Simulation summary

Σ19 (331)[1-10] symmetric tilt grain boundary in diamond-cubic Si by r2SCAN meta-GGA (remark: from thin grains and few k-points, so it can be tenths of an eV off) → energy of the highest occupied state relative to the bulk valence-band top -0.04 eV, lowest empty level relative to the bulk CBM -0.03 eV